Calculated properties

LDA gives the (11-20) surface of InAlAs2 (P3m1) (12.4 Å film) a CBM depth below vacuum of 4.11 eV. HSE12s predicts that a (010) film of BeZnSe2 (about 8 Å thick ({110} on the underlying cubic axes)) has a CBM depth below vacuum of 2.78 eV. PBE0@PBE predicts that the vacancy-ordered double perovskite cesium hexachlorotellurate(111) surface (18.1 Å slab) has a CBM depth below vacuum of 2.70 eV. r2SCAN+D3(BJ)-ATM predicts that the AgP3O8(110) surface (C2/m) (4.1 Å slab) has a CBM depth below vacuum of 3.40 eV. rVV10 gives an ultrathin sheet of ZnSbI (Cmcm) (2-layer stack) a CBM depth below vacuum of 4.60 eV. optB86b-vdW gives an ultrathin sheet of RhSbS3 a CBM depth below vacuum of 4.91 eV. HSE06 predicts that the (10-10) surface of AcOH (R-3m) (7.2 Å film) has a CBM depth below vacuum of 1.61 eV. HSE06+D3 gives a sheet of TiS2 (P63mc) (1 layer) a CBM depth below vacuum of 5.49 eV. HISS gives an ultrathin sheet of silicon carbide a CBM depth below vacuum of 1.99 eV. PBEsol predicts that the MoScO2(11-20) surface (R-3m) (6.0 Å slab) has a CBM depth below vacuum of 1.89 eV. r2SCAN predicts that a (110) film of CsSnS3 (about 7 Å thick) has a CBM depth below vacuum of 2.87 eV. PBEsol gives the double perovskite barium calcium tungstate(110) surface (Fm-3m) (5.9 Å slab) a CBM depth below vacuum of 2.15 eV.